{"formula": "dried a-SiO2 with strained, exposed Si atoms and 1.4 free OH groups per nm²", "case": "N atom (bonded to 2 C and Hf) of intact adsorbed HfCp(NMe2)3, adsorption density 0.69 nm⁻²", "xc": "HSE06 ΔSCF on r2SCAN+rVV10 geometries", "remark": "its lab check passed, but had no case like this; one small patch, and a learned potential made the glass; the surface is metastable, as it has a lower form; partly dissociated, with a bond stretched by over 18%", "core-level N 1s binding energy (from the vacuum level of the adsorbate-free surface, calibrated to one measured line) [eV]": 404.33}
{"formula": "a-Si3N4 surface at coverages of 4.3 nm⁻² for NH2 and 4.3 nm⁻² for NH", "case": "surface N atom (bonded to H and 2 Si, and to Al of the adsorbate; donating an H bond to N; 1.0 Å below the adsorbate-free surface's top heavy atom) beside intact adsorbed AlCl3, adsorption density 0.86 nm⁻²", "xc": "PBEsol ΔSCF on r2SCAN+rVV10 geometries", "remark": "its lab check passed, but had no case like this; one small patch, and a learned potential made the glass; the surface is metastable, as it has a lower form", "core-level N 1s binding energy (from the vacuum level of the adsorbate-free surface, calibrated to one measured line) [eV]": 402.48, "core-level N 1s binding-energy shift (relative to the substrate's own line) [eV]": 1.32}
{"formula": "p(2×2) asymmetric-dimer reconstruction of clean Si(100)", "case": "N atom (bonded to 2 C and Si) of intact adsorbed SiH3(NiPr2), adsorption density 0.85 nm⁻²", "xc": "PBEsol ΔSCF on r2SCAN+rVV10 geometries", "remark": "its lab check passed, but had no case like this; at best metastable, as a reacted form is lower", "core-level N 1s binding energy (from the vacuum level of the adsorbate-free surface, calibrated to one measured line) [eV]": 403.80}
{"formula": "Mo(110)-(2×1) with 0.5 ML of O in threefold hollow sites", "case": "N atom (bonded to 2 C and Hf) of intact adsorbed HfCp(NMe2)3, adsorption density 0.89 nm⁻²", "xc": "RPBE ΔSCF on r2SCAN+rVV10 geometries", "remark": "its lab check passed, but had no case like this; at best metastable, as a reacted form is lower; the hole is probably overscreened in this small cell", "core-level N 1s binding energy (from the Fermi level, calibrated to one measured line) [eV]": 397.88}
{"formula": "Ru(0001) with a quarter monolayer of atomic oxygen adsorbed at hcp hollows in a (2×2) arrangement", "case": "N atom (bonded to 2 C and Hf, and to Ru of the surface; one of 2 alike) of intact adsorbed Hf(NMe2)4, adsorption density 0.99 nm⁻²", "xc": "RPBE ΔSCF on r2SCAN+rVV10 geometries", "remark": "its lab check passed, but had no case like this", "core-level N 1s binding energy (from the Fermi level, calibrated to one measured line) [eV]": 397.66}
{"formula": "bare AlN (10-10) substrate", "case": "surface N atom (bonded to 3 Al, and to Si of the adsorbate; 0.2 Å above the adsorbate-free surface's top heavy atom) beside the adsorbed product of the step SiMe3(NMe2) → SiMe3* + NMe2*, adsorption density 1.08 nm⁻²", "xc": "HSE06 ΔSCF on r2SCAN+rVV10 geometries", "remark": "its lab check passed, but had no case like this; the product may have lower forms", "core-level N 1s binding energy (from the vacuum level of the adsorbate-free surface, calibrated to one measured line) [eV]": 401.92, "core-level N 1s binding-energy shift (relative to the substrate's own line) [eV]": 0.80}
{"formula": "stack of ZrO2 (monoclinic, (010) orientation) between TiN(001) electrodes with its oxygen content raised by 5.5 atoms/nm²", "case": "N atom (bonded to 5 Ti at 2.01 to 2.40 Å and 1 La at 3.01 Å; bonded to the added La; in the electrode's outer plane) at La on Zr's site (2.8 Å into the monoclinic ZrO2(010) from the electrode's outer plane) in a stack", "xc": "PBEsol ΔSCF on r2SCAN geometries", "remark": "atoms' shifts narrowly missed their lab check; one small model of the interface; includes a wider rearrangement of the stack", "core-level N 1s binding energy (from the Fermi level, calibrated to one measured line) [eV]": 396.56, "core-level N 1s binding-energy shift (relative to the mean line inside the electrode without the defect) [eV]": -0.84, "initial-state part of the N 1s shift (relative to the mean line inside the electrode without the defect) [eV]": -0.69, "final-state (screening) part of the N 1s shift (relative to the mean line inside the electrode without the defect) [eV]": -0.15}
{"formula": "am-HfO2 with a surface OH concentration of 6.7 per nm²", "case": "N atom (bonded to N and O) of intact adsorbed N2O, adsorption density 0.84 nm⁻²", "xc": "HSE06 ΔSCF on r2SCAN+rVV10 geometries", "remark": "its lab check passed, but had no case like this; one small patch, and a learned potential made the glass; less sure, as electrons probably drifted into a level that the hole pulls down; functionals disagree widely", "core-level N 1s binding energy (from the vacuum level of the adsorbate-free surface, calibrated to one measured line) [eV]": 410.94}
{"formula": "bare TiN (100) substrate", "case": "surface N atom (bonded to 5 Ti; level with the surface's top heavy atom; one of 13 alike)", "xc": "r2SCAN ΔSCF on r2SCAN+rVV10 geometries", "remark": "its lab check passed, but had no case like this", "core-level N 1s binding energy (from the Fermi level, calibrated to one measured line) [eV]": 396.83, "core-level N 1s binding-energy shift (relative to the substrate's own line) [eV]": -0.39, "initial-state part of the N 1s shift (relative to the substrate's own line) [eV]": -0.26, "final-state (screening) part of the N 1s shift (relative to the substrate's own line) [eV]": -0.13}
{"formula": "clean a-InGaZnO4 slab", "case": "N atom (in C8H24N4Ta; bonded to 2 C and Ta; N-C 1.45 Å, N-Ta 2.05 Å) of the adsorbed product of the step Ta(NMe2)5 → Ta(NMe2)4* + NMe2*, adsorption density 0.86 nm⁻²", "xc": "PBEsol ΔSCF on r2SCAN+rVV10 geometries", "remark": "its lab check passed, but had no case like this; one small patch, and a learned potential made the glass; the product may have lower forms", "core-level N 1s binding energy (from the vacuum level of the adsorbate-free surface, calibrated to one measured line) [eV]": 403.72}
{"formula": "gaseous (tert-butylimido)tris(ethylmethylamido)tantalum (Ta(NtBu)(NEtMe)3)", "case": "N atom (bonded to 2 C and Ta; one of 3 alike), isolated, in vacuum", "xc": "RPBE ΔSCF on r2SCAN+rVV10 geometries", "remark": "its lab check passed, but lacked some of these elements", "core-level N 1s binding energy (from the vacuum level, calibrated to one measured line) [eV]": 402.90, "core-level N 1s binding-energy shift (relative to N bonded to 3 H in gaseous NH3) [eV]": -2.62}
{"formula": "amorphous HfO2 sandwiched between TaN(001) electrodes", "case": "N atom (bonded to 1 Hf at 2.08 Å and 4 Ta at 2.13 to 2.27 Å; 0.7 Å outside the electrode's outer plane) in a stack", "xc": "r2SCAN ΔSCF", "remark": "atoms' shifts narrowly missed their lab check; one small model of the interface", "core-level N 1s binding energy (from the Fermi level, calibrated to one measured line) [eV]": 397.19, "core-level N 1s binding-energy shift (relative to the mean line inside the electrode) [eV]": -0.69}